{"formula": "TaNbRuPt", "sg": "Pmmm", "xc": "r2SCAN", "electrons per atom (filled shells, Ta 5d)": 3.9, "band centre from the Fermi level (filled shells, Ta 5d) [eV]": -2.61, "electrons per atom (filled shells, Nb 4d)": 4.2, "band centre from the Fermi level (filled shells, Nb 4d) [eV]": -2.56, "electrons per atom (filled shells, Ru 4d)": 7.3, "band centre from the Fermi level (filled shells, Ru 4d) [eV]": -2.50}
{"formula": "Tl3UI7", "sg": "P1", "xc": "r2SCAN+U", "electrons per atom (filled shells, Tl 6s)": 2.0, "band centre from the valence band top (filled shells, Tl 6s) [eV]": -3.98, "electrons per atom (filled shells, Tl 6p)": 0.9, "electrons per atom (filled shells, U 6d)": 2.3, "electrons per atom (filled shells, U 5f)": 2.8, "band centre from the valence band top (filled shells, U 5f) [eV]": -1.01}
{"formula": "La2FeRu2", "sg": "Immm", "xc": "r2SCAN", "electrons per atom (filled shells, La 5d)": 2.2, "band centre from the Fermi level (filled shells, La 5d) [eV]": -2.20, "electrons per atom (filled shells, La 4f)": 0.2, "band centre from the Fermi level (filled shells, La 4f) [eV]": -1.51, "electrons per atom (filled shells, Fe 3d)": 6.5, "band centre from the Fermi level (filled shells, Fe 3d) [eV]": -3.07}
{"formula": "Pt2AgB2", "sg": "I4/mmm", "xc": "r2SCAN", "electrons per atom (filled shells, Pt 5d)": 8.8, "band centre from the Fermi level (filled shells, Pt 5d) [eV]": -4.71, "electrons per atom (filled shells, Ag 4d)": 9.8, "band centre from the Fermi level (filled shells, Ag 4d) [eV]": -4.76, "electrons per atom (filled shells, B 2p)": 2.3, "band centre from the Fermi level (filled shells, B 2p) [eV]": -5.78}
{"formula": "Sc6Ge2SiSe3", "sg": "C2/m", "xc": "r2SCAN", "electrons per atom (filled shells, Si 3p)": 3.4, "band centre from the Fermi level (filled shells, Si 3p) [eV]": -1.67, "electrons per atom (filled shells, Se 4p)": 4.8, "band centre from the Fermi level (filled shells, Se 4p) [eV]": -4.19}
{"formula": "Zr3PdPt2Ga2Al", "sg": "Amm2", "xc": "r2SCAN", "electrons per atom (filled shells, Ga 4s)": 1.2, "band centre from the Fermi level (filled shells, Ga 4s) [eV]": -7.15, "electrons per atom (filled shells, Ga 4p)": 2.4, "band centre from the Fermi level (filled shells, Ga 4p) [eV]": -3.19, "electrons per atom (filled shells, Al 3p)": 2.3, "band centre from the Fermi level (filled shells, Al 3p) [eV]": -3.26}
{"formula": "Sc5Ge2As", "sg": "I4/mcm", "xc": "r2SCAN", "electrons per atom (filled shells, As 4s)": 1.6, "band centre from the Fermi level (filled shells, As 4s) [eV]": -11.51, "electrons per atom (filled shells, As 4p)": 4.1, "band centre from the Fermi level (filled shells, As 4p) [eV]": -3.56}
{"formula": "CaLaPd2Al4", "sg": "Amm2", "xc": "r2SCAN", "electrons per atom (filled shells, La 5d)": 2.2, "band centre from the Fermi level (filled shells, La 5d) [eV]": -2.14, "electrons per atom (filled shells, La 4f)": 0.2, "band centre from the Fermi level (filled shells, La 4f) [eV]": -1.77, "electrons per atom (filled shells, Pd 4d)": 9.3, "band centre from the Fermi level (filled shells, Pd 4d) [eV]": -3.96}